LDA on r2SCAN+rVV10 geometries gives an unsupported (1̄11) nanosheet comprising 6 cationic layers of m-ZrO₂ (P21/c) (with 2 H2O taken up on each face, doped with 1 Si for Zr per 44 Å² cell, dopants in the middle layers) (remark: not checked against measurements; sensitive to the arrangement of H) an absolute change in vacuum-level offset upon doping of 0.41 eV.
r2SCAN on r2SCAN+rVV10 geometries predicts that a free-standing (-111) film of 6 cation layers cut from monoclinic (P21/c) ZrO2 (with 2 H2O taken up on each face, doped with 2 La for Zr and 1 O vacancy per 44 Å² cell, dopants in the middle layers) (remark: not checked against measurements; sensitive to the arrangement of H) has an absolute change in vacuum-level offset upon doping of 0.32 eV.